Simulation summary

Formula & Space group & Theory & Remark & Theoretical bandgap energy [eV] \\
\hline
B2NP & P3m1, #156 & PBEsol & doubtful: the gap is so narrow that the bands may be crossed or inverted & 0.10 \\